KBr (space group Pm-3m); DFT (PBEsol); mean electronic relative permittivity 2.986; long-wavelength refractive index (mean over directions) 1.728; birefringence (extraordinary less ordinary index) 0.000; vs expt.: KBr (Fm-3m): refractive index 1.52 (at 10000 nm); KBr (rock-salt, Fm-3m): electronic permittivity 2.33 (square of optical refractive index)
RbO3I (space group R3m); DFT (PBEsol); mean electronic relative permittivity 3.921; long-wavelength refractive index (mean over directions) 1.980; birefringence (extraordinary less ordinary index) -0.155
ordered Hf0.75Zr0.25O2 (space group No. 111); DFT (PBEsol); mean electronic relative permittivity 5.251; long-wavelength refractive index (mean over directions) 2.292; birefringence (extraordinary less ordinary index) -0.110
Zn2Ge2AsP3 (space group No. 5); r2SCAN+D3(BJ); mean electronic relative permittivity 11.05; long-wavelength refractive index (mean over directions) 3.324
vacancy-ordered double perovskite Cs2TeCl6 (space group Fm-3m); DFT (PBEsol); mean electronic relative permittivity 3.399; long-wavelength refractive index (mean over directions) 1.844; birefringence (extraordinary less ordinary index) 0.000
Al5PAs3Sb (space group Imm2); DFT (PBE) (remark: doubtful); mean electronic relative permittivity 9.938; long-wavelength refractive index (mean over directions) 3.152
GaBAl6N8 (space group No. 6); DFT (PBEsol); mean electronic relative permittivity 4.829; long-wavelength refractive index (mean over directions) 2.197
In2Al3B3N8 (space group No. 6); DFT (PBEsol); mean electronic relative permittivity 5.924; long-wavelength refractive index (mean over directions) 2.434
smithsonite (ZnCO3) (space group R-3c); DFT (PBEsol); mean electronic relative permittivity 3.486
Mg2CdZnSO3 (space group No. 6); DFT (PBEsol) (remark: doubtful); mean electronic relative permittivity 4.614; long-wavelength refractive index (mean over directions) 2.148
SnSiGe4N8 (space group No. 12); DFT (PBEsol); mean electronic relative permittivity 6.923
ZrS3 (space group No. 11); PBE+D3(BJ) (remark: doubtful); mean electronic relative permittivity 8.022; long-wavelength refractive index (mean over directions) 2.832
SnGe2Si3N8 (space group Pm); DFT-LDA; mean electronic relative permittivity 4.925
NaLiH4N2 (space group No. 43); PBE+D3(BJ); mean electronic relative permittivity 2.727; long-wavelength refractive index (mean over directions) 1.651
ZnAlGaSe4 (space group No. 82); DFT (PBEsol); mean electronic relative permittivity 7.249; long-wavelength refractive index (mean over directions) 2.692
LiAg2Br3 (space group No. 65); DFT (PBE); mean electronic relative permittivity 5.256; long-wavelength refractive index (mean over directions) 2.293
SnGeCSiO8 (space group No. 44); DFT (PBEsol); mean electronic relative permittivity 3.499; long-wavelength refractive index (mean over directions) 1.871
antifluorite Li2S (space group Fm-3m); DFT (PBE); mean electronic relative permittivity 3.887; long-wavelength refractive index (mean over directions) 1.972; birefringence (extraordinary less ordinary index) 0.000
Na3LiAl4O8 (space group No. 5); DFT (PBEsol); mean electronic relative permittivity 2.659; long-wavelength refractive index (mean over directions) 1.631
ordered Sc0.5Al0.5N (space group No. 25); DFT (PBEsol) (remark: doubtful); mean electronic relative permittivity 8.302; long-wavelength refractive index (mean over directions) 2.881
LiGaAsI (space group No. 160); DFT-LDA (remark: doubtful); mean electronic relative permittivity 11.03
Ga3AlP2As2 (space group No. 6); DFT (PBE) (remark: doubtful); mean electronic relative permittivity 11.08; long-wavelength refractive index (mean over directions) 3.329
Ag4BrCl3 (space group Pm-3m); DFT (r2SCAN); mean electronic relative permittivity 4.692; long-wavelength refractive index (mean over directions) 2.166; birefringence (extraordinary less ordinary index) 0.000
ordered SrSe0.25S0.75 (space group No. 221); DFT (PBE); mean electronic relative permittivity 4.783; long-wavelength refractive index (mean over directions) 2.187; birefringence (extraordinary less ordinary index) 0.000
Li2Zn2AsP (space group No. 115); DFT-LDA (remark: doubtful); mean electronic relative permittivity 11.02; long-wavelength refractive index (mean over directions) 3.319
HfZrTi2O8 (space group P-4m2); DFT (PBEsol); mean electronic relative permittivity 6.808
ZrGe2Si3N8 (space group No. 6); DFT (PBEsol); mean electronic relative permittivity 5.264; long-wavelength refractive index (mean over directions) 2.294
NbSe2Br2 (space group No. 12); PBE+D3(BJ) (remark: doubtful); mean electronic relative permittivity 7.398; long-wavelength refractive index (mean over directions) 2.720
Li2H4O2BrCl (space group No. 11); DFT (PBEsol); mean electronic relative permittivity 2.903; long-wavelength refractive index (mean over directions) 1.704
Cu3TaSeS3 (space group R3m); DFT (PBEsol); mean electronic relative permittivity 6.756; long-wavelength refractive index (mean over directions) 2.599
Ta2O5 (space group C2/m); DFT (PBE); mean electronic relative permittivity 3.735; long-wavelength refractive index (mean over directions) 1.933; vs expt.: Ta2O5 (phase not stated): electronic permittivity 4.84 (from refractive index squared), refractive index 2.24 (single crystal, at 514.5 nm)
MgZnGa4O8 (space group No. 216); DFT (PBEsol); mean electronic relative permittivity 3.938; long-wavelength refractive index (mean over directions) 1.984; birefringence (extraordinary less ordinary index) 0.000; vs expt.: Zn0.5Mg0.5Ga2O4 (alloy, spinel, Fd-3m): refractive index 1.935 (single crystal, at 800 nm, ellipsometry)